Computed values

Crystal, Symmetry, System, Method, Remark, Computed smallest valence-to-conduction band gap at the same k-point [eV], experiment
Ga2S2Te, Cc, -, GW (G0W0@PBEsol), -, 2.772, -
Sc5In3N8, "R-3m, no. 166", -, BEEF-vdW, -, 1.869, -
MgZn3S2Se2, "Fmm2, no. 42", on the lattice of MgCd3S2Se2, B3PW91, -, 2.489, -
MgScNO, "P4/mmm, no. 123", -2.4% uniaxial strain along [001], TASK, -, 1.776, -
Sc2GeSb2Te7, P-3m1, -1% biaxial strain in the (0001) plane, LDA, -, 0.517, -
zinc-blende SrO, "F-43m, no. 216", -, r2SCAN, doubtful: two programs disagree under PBEsol, 3.717, "SrO (phase not stated): smallest direct gap = 5.79 eV (2 K, at X)"
Cs2Ca2AsSb, P4mm, -, DD-r²SCANH, -, 2.740, -
CaSc2ZrO6, "R3, no. 146", -, SG4, -, 4.402, -
BaCN2, R-3m, -, SCAN+rVV10, -, 4.063, -
SrCuBiSe3, P21/m, -, PBEsol+U, -, 0.933, -
Mg2CdHgZn2Te6, "P2, no. 3", +2.4% biaxial strain in the (001) plane, TPSSh, -, 1.103, -
Al4SnSiSe2, I-4, -, HSE06, -, 1.755, -
RbK2ReO4, I-4, at 5 GPa, GW (G0W0@r²SCAN), -, 5.062, -
TaGaSeCl4, C2, -2% uniaxial strain along [100], M05-2X, -, 4.937, -
CdCN2, I-42d, -, HSE06, -, 4.180, -
Ga3B2P5, "Imm2, no. 44", on the lattice of Ga3B2As5, HSE06, -, 1.829, -